DD-PBE0 on HSE06 geometries run on 4H-silicon carbide (space group P6₃mc), Irᵢ, 4H polytype, charge 0, spin 1/2, about C1 symmetry, nucleus: Ir with 3 C at 1.93 to 2.15 Å and 5 Si at 2.14 to 2.60 Å, part of the defect, 1.93 Å from the atom with the most spin finished: net spin within the atom's Voronoi cell = 0.245 electrons
PBEsol on HSE06 geometries run on hexagonal La2O3 (space group P-3m1), Cu on La's site, charge +1, spin 1/2, about C1 symmetry, nucleus: La with 7 O at 2.29 to 2.70 Å, 2.68 Å from the atom with the most spin (remark: a lower, rearranged state exists) finished: net spin within the atom's Voronoi cell = 0.010 electrons
HSE run on sapphire (aluminum oxide), V_Al-Hf_Al pair, charge +2, spin 2, about C1 symmetry, nucleus: Hf with 6 O at 1.93 to 2.22 Å, part of the defect, 4.4 Å from the atom with the most spin (remark: the ground state is unsure) finished: net spin within the atom's Voronoi cell = -0.003 electrons, atomic d spin population ρd (PAW sphere) = -0.003 electrons
r2SCAN on HSE06 geometries run on alpha-quartz SiO2 (space group P3221), Ga on Si's site next to S on O's site, charge 0, spin 1/2, about C1 symmetry, nucleus: Si with 3 O at 1.59 to 1.60 Å and 1 S at 2.12 Å, 2.12 Å from the atom with the most spin finished: net spin within the atom's Voronoi cell = 0.002 electrons
PBEsol on HSE06 geometries run on tetragonal SrTiO3 (space group I4/mcm), Mo on Ti's site, charge -1, spin 3/2, about C4h symmetry, nucleus: Ti with 6 O at 1.88 to 1.99 Å, 3.9 Å from the atom with the most spin, mean of 6 alike (remark: some of the distortion may be the host's own) finished: net spin within the atom's Voronoi cell = 0.111 electrons
DD-PBE0 on HSE06 geometries run on rutile stannic oxide (space group P4₂/mnm), In_Sn-In_Sn pair, charge +1, spin 3/2, about C1 symmetry, nucleus: Sn with 6 O at 2.01 to 2.17 Å, 3.79 Å from the atom with the most spin (remark: a lower, rearranged state exists; a state with opposed spins is lower; the ground state is unsure) finished: net spin within the atom's Voronoi cell = -0.006 electrons
PBEsol on HSE06 geometries run on germanium (Ge), Mnᵢ, at the measured lattice, charge +2, spin 5/2, about Td symmetry, nucleus: Ge with 4 Ge at 2.45 to 2.53 Å and 1 Mn at 2.88 Å, 2.88 Å from the atom with the most spin, mean of 6 alike finished: net spin within the atom's Voronoi cell = 0.041 electrons
HSE run on monoclinic HfO2 (space group P21/c), F on O's site next to Y on Hf's site, charge -1, spin 1/2, on the O site with 3 Hf at a mean 2.08 Å, about C1 symmetry, nucleus: Hf with 7 O at 2.04 to 2.26 Å, 5.65 Å from the atom with the most spin finished: net spin within the atom's Voronoi cell = 0.010 electrons, integrated s spin density inside the atomic PAW sphere = 0.001 electrons, atomic d spin population ρd (PAW sphere) = 0.009 electrons
DD-PBE0 on HSE06 geometries run on HfZrO4 (space group Pc), Ta on Hf's site next to a vacancy of O, polar orthorhombic phase, Hf and Zr in alternate (001) planes, charge 0, spin 1/2, on the O site with 2 Hf and 2 Zr at a mean 2.19 Å, about C1 symmetry, nucleus: Hf with 6 O at 2.02 to 2.23 Å, 3.52 Å from the atom with the most spin finished: net spin within the atom's Voronoi cell = 0.013 electrons
r2SCAN on HSE06 geometries run on gallium(III) arsenide (GaAs), O_As-N_As pair, charge 0, spin 1/2, about Cs symmetry, nucleus: Ga with 4 As at 2.45 to 2.46 Å, 4.06 Å from the atom with the most spin, mean of 2 alike (remark: this charge is never the stable one) finished: net spin within the atom's Voronoi cell = 0.022 electrons
DD-PBE0 on HSE06 geometries run on silicon (Si), S_Si-Au_Si pair, charge 0, spin 1/2, about Cs symmetry, nucleus: Si with 3 Si at 2.32 to 2.36 Å and 1 Au at 2.38 Å, 2.38 Å from the atom with the most spin, mean of 2 alike finished: net spin within the atom's Voronoi cell = 0.172 electrons
r2SCAN on HSE06 geometries run on cubic diamond (carbon), Sn_C-B_C pair, charge 0, spin 1/2, about C3v symmetry, nucleus: C with 3 C at 1.50 to 1.51 Å and 1 Sn at 1.89 Å, 3.16 Å from the atom with the most spin, mean of 3 alike finished: net spin within the atom's Voronoi cell = 0.029 electrons